Calculated properties

* Eu3InO (Pm-3m), (211) surface: r2SCAN+rVV10 surface energy 0.96 J/m2
* Heusler InLuPd2 (No. 225), (211)-oriented surface: DFT (r2SCAN) surface energy 1.37 J/m2